Simulation summary

| Formula | Space group | Case | Functional | Remark | Result |
|---|---|---|---|---|---|
| amorphous InGaZnO_x (In/Ga/Zn molar ratio 10/1/1) | - | O atom (bonded to 3 In at 2.06 to 2.15 Å), undefected host, quenched structure no. 3 | HSE06 on r2SCAN geometries | such values missed their lab check; a learned potential made the glass | electric quadrupole coupling constant C_Q of the O-17 nucleus 4.76 MHz |
| one Al atom filling a monovacancy 2.2 Å beneath the Nb(110) surface | - | - | r2SCAN+rVV10 on rescaled rev-vdW-DF2 geometries | the same calculation in rev-vdW-DF2 missed its lab check on pure metals | substitutional formation energy E_form (Al supplied by solid aluminum, Nb removed to solid niobium) -0.58 eV; segregation energy relative to the equivalent site 4.6 Å below the surface (negative if this site is favored) 0.24 eV |
| gaseous ZnEt(tBu) | - | name: (tert-butyl)(ethyl)zinc | B2GP-PLYP-D3(BJ)//ωB97X-D3(BJ) | not checked against measurements | adiabatic ionization potential 7.55 eV |
| amorphous InGaZnO_x (In/Ga/Zn molar ratio 5/1/6) | - | Zn atom (bonded to 4 O; 3.29 Å from the defect) at interstitial H (charge +1; as a hydroxyl; nearest metals Zn at 2.5 Å, Zn at 2.6 Å, In at 2.7 Å, In at 3.0 Å and Zn at 3.3 Å) | LAK on r2SCAN geometries | such values missed their lab check; a learned potential made the glass; the sign means little, as η is near 1 | C_Q (e²qQ/h) of ⁶⁷Zn -26.7 MHz |
| silicon | Fd-3m | (111) cleavage through a layer of substitutional Al on Si sites, aluminum sheet concentration 1.95/nm², equivalent to 1 in every 4 primitive planar cells, neutral supercell, split at an interlayer distance of 2.36 Å | PBEsol on rescaled r2SCAN geometries | not checked against measurements; may be of another magnetic state | change in the work of rigid separation from the pure host value, per aluminum atom -0.55 eV; critical stress σc for rigid cleavage, estimated at the r²SCAN peak-stress opening 20.2 GPa; relative change in cohesive strength vs. the pure crystal (estimated at the r2SCAN peak-stress separation) -5.5 % |
| TiSi2O6 with an amorphous structure | - | one H2 molecule, lowest-energy solute site in one amorphous cell, centred 2.84 Å from the nearest atom of the solute-free host, minimum solute–host separation r(H–O) = 2.82 Å | PBE0-D3(BJ) on r2SCAN+rVV10 geometries | not checked against measurements; a learned potential made the glass; bonds of the glass change; counted from a lower form of the glass | gas insertion energy E_ins (w.r.t. the free gas, negative for binding) -0.15 eV |
| one Zr atom on free-standing monolayer 1H-MoS2 with a 21.8° tilt boundary of pentagons and heptagons, with S-S bonds | - | - | r2SCAN+rVV10 | not checked against measurements; leaving the opening costs more | trans-sheet penetration energy barrier measured from the deepest adsorption or binding site 1.73 eV |
| unimolecular dissociation pathway Zn(SH)2⁻ → SH⁻ + Zn(SH) in vacuum | - | - | ωB97M-V//ωB97X-D3(BJ) | not checked against measurements | E_diss at 0 K 1.98 eV |